{"compound": "orthorhombic TiNiSi", "method": "r2SCAN+SOC", "remark": "The undoped crystal's own electrons and holes change the coefficient by 10 μV/K or more up to 10²¹ per cm³ at 300 K, up to 10²¹ at 600 K and up to 10²¹ at 900 K, and the second set's often at heavier doping and lower temperature too. Those values, of which some even have their sign reversed, hang on the overlap, and on giving electrons and holes the same relaxation time. HSE06 gives these bands no gap", "intrinsic σ/τ along the a axis at 300 K [×10¹⁸ per Ω m s]": 15, "intrinsic σ/τ along the a axis at 600 K [×10¹⁸ per Ω m s]": 19, "intrinsic σ/τ along the a axis at 900 K [×10¹⁸ per Ω m s]": 25, "intrinsic b-axis conductivity per unit relaxation time (σb/τ) at T = 300 K [×10¹⁸ per Ω m s]": 30, "intrinsic b-axis conductivity per unit relaxation time (σb/τ) at T = 600 K [×10¹⁸ per Ω m s]": 36, "intrinsic b-axis conductivity per unit relaxation time (σb/τ) at T = 900 K [×10¹⁸ per Ω m s]": 44}
{"compound": "CaZnOS", "space_group": "P6_3mc", "system": "T/K = 300", "method": "r2SCAN", "cutoff frequency for 50% of the phonon heat transport in 100 nm grains [cm^-1]": 97, "cutoff frequency for 90% of the phonon heat transport in 100 nm grains [cm^-1]": 266}
{"compound": "KAgO", "space_group": "I4/mmm", "method": "r2SCAN", "wavenumber ν̃ of the most intense IR line [cm^-1]": 502, "IIR of the strongest band [km/mol]": 468, "total IR intensity [km/mol]": 667, "wavenumber of the highest-lying longitudinal polar phonon [cm^-1]": 547}
{"compound": "Sn2P2Se6", "space_group": "P2_1/c", "system": "hole carriers", "method": "r2SCAN+SOC", "remark": "The undoped crystal's own electrons and holes change the coefficient by 10 μV/K or more up to 10¹⁸ per cm³ at 900 K, and the second set's often at heavier doping and lower temperature too. Those values hang on the gap, and on giving electrons and holes the same relaxation time. r2SCAN usually makes a gap too narrow. HSE06 gives these bands a gap of 1.67 eV", "maximum S²σ/τ at 300 K [×10¹⁰ W/(m K² s)]": 11, "maximum S²σ/τ at 600 K [×10¹⁰ W/(m K² s)]": 22, "maximum S²σ/τ at 900 K [×10¹⁰ W/(m K² s)]": 25}